Calculated properties

r2SCAN predicts that PtAl2 (Fm-3m) (fluorite-type structure, in biaxial tension in (100), equal strains in the plane, free along its normal) (remark: past the first instability in r2SCAN) has an in-plane normal stress σ_[010] at σ_max (+ for tension) of 23.8 GPa, an in-plane normal stress perpendicular to [010] at maximum stress (tension positive) of 23.8 GPa, a shortest Al–Al bond length at peak stress among bonds present in the unstrained crystal of 2.54 angstrom, a d_max(Al–Al) at peak stress over the neighbour pairs of the undeformed lattice of 3.66 angstrom, a min. Pt-Al distance at max. stress (neighbors defined at zero strain) of 2.88 angstrom and a maximum Pt–Al bond length at peak stress (bonds as defined in the unstrained crystal) of 2.88 angstrom.
PBEsol on HSE06 geometries gives a defect pair of a Ti-on-Hf substitution and a Zr-on-Hf substitution in monoclinic hafnium(IV) oxide (charge -1, spin 1/2, about C1 symmetry, nucleus: Hf with 7 O at 2.07 to 2.26 Å, 3.41 Å from the atom with the most spin) a N↑ − N↓ in the atom's Voronoi cell of 0.009 electrons.
HSE06 on r2SCAN geometries predicts that an Ga atom inserted into amorphous ZrO2 (charge +3, mean over cells) (remark: not checked against measurements; a learned potential made the glass) has a migration barrier over 10 Å from the lowest-energy site of 3.58 eV.
HSE06 on r2SCAN geometries predicts that an O atom (bonded to 2 Ga and 2 Zn; 3.71 Å from the defect) at interstitial H (charge -1; as H on metal; nearest metals Ga at 1.6 Å, Zn at 2.2 Å, Ga at 2.5 Å, Zn at 2.9 Å and Zn at 3.0 Å) in amorphous gallium-zinc oxide (1:1 Ga:Zn) (remark: such values missed their lab check; a learned potential made the glass; usually not the lowest form at this charge) has a ¹⁷O quadrupole coupling constant (C_Q) of 3.62 MHz.
HSE06+D3(BJ)//r2SCAN+rVV10 predicts that a 4-atom Nb cluster on the bare α-Al2O3(0001) surface (unreacted with the surface) (remark: the same calculation in r2SCAN+rVV10 missed its lab check; the flat form isn't level) has an energy of the heaped or upright form relative to the flat-lying form of 1.24 eV.
HSE06 on r2SCAN+rVV10 geometries predicts that ZrSSe (S-Zr-Se from the top) on SnS2 in the AbC AbC stacking (sites lettered from the bottom, anions in capitals, strained to a common lattice) (remark: not checked against measurements) has a zone-center VBM energy with the top-side vacuum level set to zero of -6.361 eV, a projected weight of the highest-energy valence band state on layer 1 from the bottom of 0.00 %, a projected weight of the highest-energy valence band state on layer 2 from the bottom of 100 %, a CBM at M vs. vacuum (top surface) of -5.106 eV, a CBM weight on layer 1 from the bottom of 31 % and a CBM weight on layer 2 from the bottom of 69 %.
r2SCAN predicts that AlAs (space group F-43m) doped with 6.8×10²⁰ cm⁻³ Cd occupying 3.12% of the Al sublattice (periodic array of neutral dopants, at the undoped r2SCAN lattice, no spin-orbit coupling) (remark: not checked against measurements) has a spectral weight retained by the unfolded band at E_F of 68 %, a Cd contribution to the band at the Fermi level of 6.5 % and a site-projected band weight at the Fermi surface (replaced atom, before doping) of 0.5 %.
HSE06 ΔSCF on r2SCAN+rVV10 geometries predicts that a surface Zn atom (bonded to 4 O; 1.3 Å below the adsorbate-free surface's top heavy atom; one of 2 alike) beside reacted HCl (split into Cl (on Zn) and H (on O)) on (0001)-oriented wurtzite-phase ZnO, surface-hydroxylated to 5.6 bridging OH groups/nm² (coverage 0.92 per nm²) (remark: its lab check passed, but had no case like this; the slab has an unscreened polarization field; the slab's own field lowers the top's lines by roughly 0.2 eV against the substrate's; its calibration, in a metal, may not carry over; other products may be lower) has a Zn 2p3/2 binding energy (referenced to the vacuum level of the adsorbate-free surface, calibrated to one measured line) of 1024.64 eV.
r2SCAN+rVV10 gives the etch step (*N)3Si(OH) + H2O(g) + H2O(g) → (*N)2Si(OH)2 + *NH + H2O(g) (H2O breaking the Si-N back bond, with a second H2O as the proton's relay) on amorphous Si3N4 with 4.3 NH2 and 4.3 NH per nm² (at the Si that starts bonded to O at 1.65, N at 1.73, N at 1.78 and N at 1.79 Å, whose 1.78 Å bond breaks, 1.16 nm² cell) (remark: one patch of a glass that a learned potential made; one site of one small amorphous model; the surface is metastable, as it has a lower form) a Si-O distance at the transition state (a bond that the reaction forms) of 1.77 Å, a O-H distance at the transition state (a bond that the reaction forms) of 1.19 Å, a N-H distance at the transition state (a bond that the reaction forms) of 1.44 Å, a transition-state O-H bond length, shorter of the two bonds broken of 1.13 angstrom, an O-H distance at the TS (longer of the two bonds cleaved) of 1.25 angstrom and a scissile Si–N bond length in the transition structure of 1.94 angstrom.
r2SCAN+rVV10 predicts that the etch step *TaBr + *Br → TaBr2(g) (the Ta is an adatom, and takes Br from the terrace) on Ta(110) bearing 0.8 terrace Br per nm² (1.23 nm² cell) (remark: not checked against measurements; the open-shell product is less sure) has an energy of reaction with the products at infinite separation of 6.53 eV and a desorption energy (E_des) of the gas-phase product of 6.19 eV.
HSE06 gives an In-on-Zr substitution in monoclinic zirconium(IV) oxide (charge +1, spin 1, about C1 symmetry, nucleus: Zr with 7 O at 2.08 to 2.21 Å, 3.75 Å from the atom with the most spin) (remark: a lower, rearranged state exists; the isotropic part is numerically unsure by about 3 MHz; the isotropic part lacks core polarization) a ⁹¹Zr hyperfine interaction tensor eigenvalue closest to zero of 5.99 MHz, an intermediate-magnitude principal value of the ⁹¹Zr hyperfine tensor of 6.61 MHz and a ⁹¹Zr principal hyperfine coupling constant of largest magnitude of 7.07 MHz.
LAK on r2SCAN geometries predicts that an O atom (bonded to 1 Ga and 2 Zn; 3.42 Å from the defect) at interstitial H (charge -1; as a hydroxyl; nearest metals Zn at 2.4 Å, Ga at 2.6 Å, Zn at 2.6 Å, Ga at 2.6 Å and Zn at 3.0 Å) in amorphous Ga-Zn oxide (Ga:Zn = 1:2) (remark: such values missed their lab check; a learned potential made the glass; metals trap two of the electrons, and in HSE06 such forms are almost never as stable as charge +1) has a ¹⁷O quadrupole coupling constant (C_Q) of 3.62 MHz.